a-SiO₂ surface at a coverage of 4.1 OH/nm², loss peak (mostly the O-C stretch of CH3 bonded to O; the higher in wavenumber of 2 such) in the infrared difference spectrum (after less before, reacting groups only, field normal to the surface, 20 cm-1 line width) of the step O-H* + O-Hf(OMe)3* → (O)2Hf(OMe)2* + MeOH (earlier: Hf(OMe)4 monomer binds at O-H and loses OMe as MeOH), 1.5 nm² per periodic cell by r2SCAN+rVV10 (remark: not checked against measurements; one small patch, and a learned potential made the glass; the product may have lower forms) → infrared intensity lost (per cell, as that of one line of the same height) 10 km/mol